Task: estimate the harmonic transition-state theory on RPBE//rev-vdW-DF2 result for H loss from cyclo[C(CH₂CH₃)CH(O)CHCHCHCH]* to the surface, giving cyclo[C(CH₂CH₂)CH(O)CHCHCHCH]* + H*, on Ru(10-15).
Answer: 200 °C forward rate constant, log10(k/s⁻¹) 7.2, 300 °C forward rate constant, log10(k/s⁻¹) 8.2, 400 °C forward rate constant, log10(k/s⁻¹) 8.8 and log10 of the reverse rate coefficient in s⁻¹ per surface site at 300 °C, for unit coverages of the reacting species 5.3

Q: What does harmonic transition-state theory on r2SCAN+rVV10//rev-vdW-DF2 give for the reaction AlH(CH3)I* → AlHI* + CH3* on Al-terminated γ-TiAl(110) (remark: the same calculation in rev-vdW-DF2 missed its lab check on barriers; the slab's lower magnetic state isn't used)?
A: The 200 °C forward rate constant, log10(k/s⁻¹) is 8.2, the 300 °C forward rate constant, log10(k/s⁻¹) is 8.9, the 400 °C forward rate constant, log10(k/s⁻¹) is 9.4, the log10 of the reverse rate coefficient in s⁻¹ per surface site at 300 °C, for unit coverages of the reacting species is 11.9 and the log10 of the probability of reaction per surface impingement from the gas at 300 °C is 0.0.

Task: estimate the harmonic transition-state theory on r2SCAN+rVV10//rev-vdW-DF2 result for the reaction CHC(C)OH* → CHC(C)O* + H* on Cu(111) (remark: the same calculation in rev-vdW-DF2 missed its lab check on barriers).
Answer: 200 °C forward rate constant, log10(k/s⁻¹) -3.3, 300 °C forward rate constant, log10(k/s⁻¹) -0.4, 400 °C forward rate constant, log10(k/s⁻¹) 1.7 and log10 of the reverse rate coefficient in s⁻¹ per surface site at 300 °C, for unit coverages of the reacting species 4.3

Task: estimate the harmonic transition-state theory on r2SCAN+rVV10//rev-vdW-DF2 result for the surface step RhH* + H* → Rh* + H₂* on a Rh(111) surface (remark: the same calculation in rev-vdW-DF2 missed its lab check on barriers; the slab's lower magnetic state isn't used).
Answer: log10(kf/s⁻¹) at 200 °C, per site at unit coverages 6.3, log10(kf/s⁻¹) at 300 °C, per site at unit coverages 7.7, log10(kf/s⁻¹) at 400 °C, per site at unit coverages 8.7 and log10 of the reverse rate coefficient in s⁻¹ per surface site at 300 °C, for unit coverages of the reacting species 12.8